Within r²SCAN+SOC, BaCaAg₂P₂ (space group P-3m1) is found to have a valence spin splitting of 0.00 meV, a valence spin splitting coefficient α of 0.00 eV Å, a conduction spin splitting of 0.00 meV and a conduction spin splitting coefficient α of 0.00 eV Å.
Within r²SCAN+SOC, C₂₄H₂₈N₄O₁₄ (space group P1) is found to have a valence spin splitting of 0.00 meV and a conduction spin splitting of 0.00 meV.
RbKCeCl6 (space group P-31c) was studied in r²SCAN+SOC, where its valence spin splitting equals 0.00 meV, its valence spin splitting coefficient α equals 0.00 eV Å, its conduction spin splitting equals 0.00 meV and its conduction spin splitting coefficient α equals 0.00 eV Å.
Within r²SCAN+SOC, Ba₂Bi₂Se₅ (space group P-3m1) is found to have a valence spin splitting of 0.00 meV, a valence spin splitting coefficient α of 0.00 eV Å, a conduction spin splitting of 0.00 meV and a conduction spin splitting coefficient α of 0.00 eV Å.
Rb2AgMg2F7 (space group I4/mmm) was studied in r²SCAN+SOC, where its valence spin splitting equals 0.00 meV, its valence spin splitting coefficient α equals 0.00 eV Å, its conduction spin splitting equals 0.00 meV and its conduction spin splitting coefficient α equals 0.00 eV Å.
Within r²SCAN+SOC, IrPSe (space group P2₁3) is found to have a valence spin splitting of 38 meV, a conduction spin splitting of 0.00 meV and a conduction spin splitting coefficient α of 0.06 eV Å.
Within r²SCAN+SOC, YVSe₄ (space group P-1) is found to have a valence spin splitting of 0.00 meV, a valence spin splitting coefficient α of 0.00 eV Å, a conduction spin splitting of 0.00 meV and a conduction spin splitting coefficient α of 0.00 eV Å.
Y₂Te₅O₁₃ (space group P-1) was studied in r²SCAN+SOC, where its valence spin splitting equals 0.00 meV, its valence spin splitting coefficient α equals 0.00 eV Å, its conduction spin splitting equals 0.00 meV and its conduction spin splitting coefficient α equals 0.00 eV Å.
Within r²SCAN+SOC, Cs₂Ce(AsO₄)₂ (space group I4₁/amd) is found to have a valence spin splitting of 0.00 meV, a valence spin splitting coefficient α of 0.00 eV Å, a conduction spin splitting of 0.00 meV and a conduction spin splitting coefficient α of 0.00 eV Å.
Within r²SCAN+SOC, K₂YAcTe₄ (space group P2/m) is found to have a valence spin splitting of 0.00 meV, a valence spin splitting coefficient α of 0.00 eV Å, a conduction spin splitting of 0.00 meV and a conduction spin splitting coefficient α of 0.00 eV Å.
Within r²SCAN+SOC, C₁₂H₈O₃ (space group P-1) is found to have a valence spin splitting of 0.00 meV, a valence spin splitting coefficient α of 0.00 eV Å, a conduction spin splitting of 0.00 meV and a conduction spin splitting coefficient α of 0.00 eV Å.
Within r²SCAN+SOC, Sr₂Ag₂AsP (space group P-6m2) is found to have a valence spin splitting of 0.00 meV and a conduction spin splitting of 0.00 meV.
C₉H₁₁FN₂O₅ (space group P2₁) was studied in r²SCAN+SOC, where its valence spin splitting equals 0.00 meV and its conduction spin splitting equals 0.00 meV.
Ca(SH)₂ (space group P-3m1) was studied in r²SCAN+SOC, where its valence spin splitting equals 0.00 meV, its valence spin splitting coefficient α equals 0.00 eV Å, its conduction spin splitting equals 0.00 meV and its conduction spin splitting coefficient α equals 0.00 eV Å.
Ca3SbP (space group R3c) was studied in r²SCAN+SOC, where its valence spin splitting equals 31 meV, its valence spin splitting coefficient α equals 0.31 eV Å and its conduction spin splitting equals 1 meV.
BaSrPtO3 (space group C2/m) was studied in r²SCAN+SOC, where its valence spin splitting equals 0.00 meV, its valence spin splitting coefficient α equals 0.00 eV Å, its conduction spin splitting equals 0.00 meV and its conduction spin splitting coefficient α equals 0.00 eV Å.